Computed values

When a C atom (in a molecule with no bond to the surface; bonded to 2 H, N and C; one of 2 alike) of intact adsorbed HNEt2 on hydroxylated α-cristobalite SiO₂(101) (single silanols, 4.9 OH/nm²) (adsorption density 0.61 nm⁻²) is calculated with HSE06 ΔSCF on r²SCAN+rVV10 geometries (remark: its lab check passed, but had no case like this; at best metastable, as a reacted form is lower), the binding energy Eb of the carbon 1s level with respect to the vacuum level of the surface without adsorbates (calibrated to one measured line) is 291.46 eV.